| Compound | Space group | Theory | ΔH_mix relative to Ga4As3Bi (P-43m) and Ga4P3Bi (P-43m) [meV per atom] |
|---|---|---|---|
| Ga4AsP2Bi | P-42m | r2SCAN meta-GGA | 3.134 |